Computed values

We ran a calculation of the electrons' pair interaction (RPA screening on LDA's bands) on Na3SrNb4O12 in Im-3 and found that its Coulomb parameter μ is 0.28.